Computed values

| formula | system | functional | remark | segregation energy at the preferred site with respect to the substitutional position in bulk Si (negative = exothermic) [eV] |
|---|---|---|---|---|
| As substituting for Si at the Σ7 (321)[-111] symmetric tilt grain boundary in diamond-cubic Si | charge state 0, one solute atom per 1.66 nm² | DD-PBE0 | not checked against measurements | -0.44 |